First-principles data

According to SevenNet-0 (machine-learned potential), TaVPd10 intermetallic [C2/m, No. 12] has a transverse speed of sound in a polycrystal of 1.934 km/s and an elastic Debye temperature of 261.6 K.

At the HSE06 level, Zn_{Al} (site 4 of 4) in WMoPtAl9 intermetallic [P312, No. 149] (1/27 substitution) (remark: doubtful: it includes the strain energy of another functional's geometry) shows a substitution energy of 0.09 eV.

At the r2SCAN level, Te_{As} (q = 0) (site 1 of 2) in Y6As3TeS2 [C2/m, No. 12] (supercell of 36 atoms) shows a mean outward shift of the defect site's first shell of neighbours of 0.149 Å and a largest shift of a host atom of 0.166 Å.

At the HSE06 level, Lu2Hf4C3N3 [P2/m, No. 10] shows a density of states within about 0.4 eV of the Fermi level of 0.118 states/eV per atom.